Simulation summary

We ran MS2 on tetragonal Nd₂HgSnO₆ (#123) and found that its density of states within about 0.2 eV of the Fermi level is 0.524 states/eV per atom, its spin polarisation near the Fermi level is 91.75 % and its largest spin moment on one atom is 2.942 μB.

In the lab, Sb2Te3 (rhombohedral, R-3m) shows a band gap of 0.3 eV. When Sb2Te3 (Pnma) is calculated with HSE06@PBE, the calculated band gap is 0.65 eV.